{"compound": "Mo", "space_group": "Im-3m", "system": "ordered alloy with La on 1 of 16 Mo sites, neutral Mo15La cell of symmetry Pm-3m", "method": "r2SCAN meta-GGA", "average lattice parameter a referred to the host unit cell [angstrom]": 3.186}
{"compound": "Ge (germanium)", "space_group": "Fd-3m, No. 227", "system": "periodically ordered alloy containing 1 Bi_Ge per 16 Ge lattice sites, modeled as electrically neutral Ge15Bi in a F-43m cell", "method": "DFT (PBEsol)", "average lattice parameter a referred to the host unit cell [angstrom]": 5.780}
{"compound": "W (tungsten)", "space_group": "Im-3m, No. 229", "system": "periodically ordered alloy containing 1 Pt_W per 16 W lattice sites, neutral W15Pt supercell, space group Pm-3m", "method": "r2SCAN meta-GGA", "average lattice parameter a referred to the host unit cell [angstrom]": 3.166}
{"compound": "Cu (copper)", "space_group": "Fm-3m, No. 225", "system": "periodically ordered alloy containing 1 Pt_Cu per 16 Cu lattice sites, Cu15Pt (charge state 0, space group Im-3m)", "method": "RPBE", "average lattice parameter a referred to the host unit cell [angstrom]": 3.698}